DFT results

According to PW6B95-D3(BJ)//ωB97X-D3(BJ), an intermediate in the gas-phase ligand-exchange reaction RuOF₄ + AlI₃ → RuOF₃I + AlFI₂ (singlet, with both the old and the new bonds) (remark: not checked against measurements) has an enthalpy at 298 K relative to the separated reactants of -149.1 kJ/mol. According to PW6B95-D3(BJ)//ωB97X-D3(BJ), the product complex of the gas-phase reaction CoCp2 + C6H5OH → Co(OC6H5)Cp + CpH (doublet; second reactant: a molecular model of a phenolic hydroxyl; surface modeled: an oxidised carbon mask, or a resist) (remark: not checked against measurements) has an enthalpy at 298 K relative to the separated reactants of 40.5 kJ/mol. At the PW6B95-D3(BJ)//ωB97X-D3(BJ) level, the product complex of the gas-phase ligand exchange RuF5 + SiH3N(CH3)2 → Ru(N(CH3)2)F4 + SiH3F (quartet) (remark: not checked against measurements) shows an enthalpy at 298 K relative to the separated reactants of -247.6 kJ/mol. According to PBE0-D3(BJ)//ωB97X-D3(BJ), the pre-reactive complex of the abstraction WOF₄ + SiH₃ → WOF₃ + SiH₃F in the gas phase (doublet) (remark: not checked against measurements; strong spin-orbit coupling is left out) has an enthalpy at 298 K relative to the separated reactants of -23.1 kJ/mol. According to r2SCAN-D4//ωB97X-D3(BJ), an intermediate in the gas-phase ligand-exchange reaction Sc(CH₃)₂Cl + Al(CH₃)₃ → Sc(CH₃)₃ + Al(CH₃)₂Cl (singlet, with both the old and the new bonds) (remark: not checked against measurements) has an enthalpy at 298 K relative to the separated reactants of -147.3 kJ/mol. According to r2SCAN-D4//ωB97X-D3(BJ), the reactant complex of the gas-phase protolysis MoH2Cp2 + CH3CH2OH → MoH(CH3CH2O)Cp2 + H2 (singlet) (remark: not checked against measurements) has an enthalpy at 298 K relative to the separated reactants of -29.8 kJ/mol. According to r2SCAN-D4//ωB97X-D3(BJ), the reactant complex of the gas-phase ligand exchange Rh(Me-amd)(CO)2 + Al(CH3)3 → Rh(CH3)(CO)2 + Al(Me-amd)(CH3)2 (singlet; Me-amd: N,N'-dimethylacetamidinate) (remark: not checked against measurements) has an enthalpy at 298 K relative to the separated reactants of -92.1 kJ/mol. At the r2SCAN-D4//ωB97X-D3(BJ) level, the initial complex formed between Rh(CH₂CHCH₂)(CO) and N₂H₄ in the gas phase before the oxidative-addition step that yields Rh(CH₂CHCH₂)(NH₂)₂(CO) (singlet) (remark: not checked against measurements) shows an enthalpy at 298 K relative to the separated reactants of -130.5 kJ/mol. According to r2SCAN-D4//ωB97X-D3(BJ), an intermediate in the gas-phase ligand-exchange reaction ZrF₄ + BCl₃ → ZrClF₃ + BCl₂F (singlet, with both the old and the new bonds) (remark: not checked against measurements) has an enthalpy at 298 K relative to the separated reactants of -47.2 kJ/mol. At the PW6B95-D3(BJ)//ωB97X-D3(BJ) level, the reactant complex of the gas-phase insertion Mo((CH3)3CN)2Cl2 + SiCl2 → Mo((CH3)3CN)2(SiCl3)Cl (singlet) (remark: not checked against measurements) shows an enthalpy at 298 K relative to the separated reactants of -50.1 kJ/mol. According to PBE0-D3(BJ)//ωB97X-D3(BJ), the reactant complex of the gas-phase reaction RuCp2 + Si(OH)(OSiH3)3 → RuCp(OH) + Si(OSiH3)3(cyclo[CHCHCHCHCH]) (singlet; second reactant: a molecular model of a lone silanol; surface modeled: silica) (remark: not checked against measurements) has an enthalpy at 298 K relative to the separated reactants of -43.5 kJ/mol. According to ωB97M-V//ωB97X-D3(BJ), the reactant complex of the gas-phase oxidative addition Ru(cod)(CO)2 + CH3OH → RuH(CH3O)(cod)(CO)2 (singlet; cod: 1,5-cyclooctadiene) (remark: not checked against measurements) has an enthalpy at 298 K relative to the separated reactants of -43.8 kJ/mol. At the ωB97M-V//ωB97X-D3(BJ) level, the pre-reactive complex of the abstraction Al(C₂H₅)₃ + CF₃ → Al(C₂H₄)(C₂H₅)₂ + CHF₃ in the gas phase (doublet) (remark: not checked against measurements) shows an enthalpy at 298 K relative to the separated reactants of -11.5 kJ/mol. At the ωB97M-V//ωB97X-D3(BJ) level, the reactant complex of the gas-phase ligand exchange Pt(CH3)2(cod) + Al(C2H5)3 → Pt(C2H5)(CH3)(cod) + Al(C2H5)2(CH3) (singlet; cod: 1,5-cyclooctadiene) (remark: not checked against measurements) shows an enthalpy at 298 K relative to the separated reactants of -51.8 kJ/mol. According to ωB97M-V//ωB97X-D3(BJ), the product complex of the gas-phase protolysis NbCp(CO)4 + HI → NbI(CO)4 + CpH (singlet) (remark: not checked against measurements) has an enthalpy at 298 K relative to the separated reactants of -8.0 kJ/mol. At the ωB97M-V//ωB97X-D3(BJ) level, the pre-reactive complex of the abstraction Ti(CH₃)Cl₃ + SiCl₃ → Ti(CH₃)Cl₂ + SiCl₄ in the gas phase (doublet) (remark: not checked against measurements) shows an enthalpy at 298 K relative to the separated reactants of -17.0 kJ/mol.